Calculated properties

[r2SCAN meta-GGA] phosphorus at the [1-10] tilt Σ11 (113) symmetric coincidence-site-lattice grain boundary in FCC Rh, solute swapped for a Rh atom 2.3 Å from the plane of the boundary, one per 0.84 nm² of boundary area (remark: this method missed its lab check): dopant or impurity segregation energy, bulk Rh substitutional site as zero (negative if trapped) = -0.06 eV